Simulation summary

When NaInSe2 (I-42d) is calculated with r2SCAN+rVV10, the electron effective mass m* is 0.24 m0. When N (Immm, #71) (at 6 GPa) is calculated with LDA, the electron effective mass m* is 1.34 m0. When Bi2 O6 Sr1 (P3̄1m, #162) (at 2.5 GPa) is calculated with GGA-PBEsol, the electron effective mass m* is 0.37 m0. When F1 In1 Se1 (C2/m, #12) is calculated with vdW-DF-cx, the electron effective mass m* is 0.22 m0. We ran GLLB-SC on Hf2CN4 (P-3m1) (+3% biaxial strain in the (0001) plane, other dimensions held) and found that its electron effective mass m* is 0.90 m0. We ran WC on Ga1 La1 O4 Sr1 (I4mm, #107) and found that its electron effective mass m* is 0.71 m0. We ran r²SCAN on Be2 Cd4 Hg1 Mg1 Te8 (Imm2, #44) (+3.6% shear strain between [001] and [010]) and found that its electron effective mass m* is 0.12 m0. We ran PBEsol+D3 on Ga1 In1 S3 (Cmc2₁, #36) (-1.2% biaxial strain in the (010) plane) and found that its electron effective mass m* is 0.21 m0. We ran HSE06 on Mg4Sb2S (I4/mmm) and found that its electron effective mass m* is 0.17 m0. We ran SCAN on As2 S2 Se1 (R3̄m, #166) and found that its electron effective mass m* is 0.19 m0. We ran rMS-RPBEl on Mg2 O4 Si1 (P3̄m1, #164) and found that its electron effective mass m* is 0.41 m0. When Cl1 F1 Yb1 (P4/nmm, #129) is calculated with SCAN, the electron effective mass m* is 0.48 m0.